Simulation summary

crystal & system & method & remark & initial-state In 1s binding energy relative to the average for indium in the defect-free film [eV] & ΔE$_{B}$(In 1s, initial state) with respect to the same site in the defect-free cell [eV] \\
\hline
low-density a-InGaZnO$_{4}$ (ρ = 5.53 g/cm³) & In atom (neighbours O at 2.13, 2.17, 2.17, 2.21 and 2.35 Å; nearest metal Zn at 3.06 Å; 2.86 Å from the defect) at interstitial H (charge +1; as a hydroxyl; nearest metals In at 2.6 Å, In at 2.6 Å, In at 2.7 Å, Ga at 2.8 Å and Ga at 2.8 Å) & r2SCAN & not checked against measurements; a learned potential made the glass; includes a lasting rearrangement of the glass; without the cell's charged background, about 0.2 eV higher per unit of positive charge; with the core hole its sign may differ & 0.83 & 0.43 \\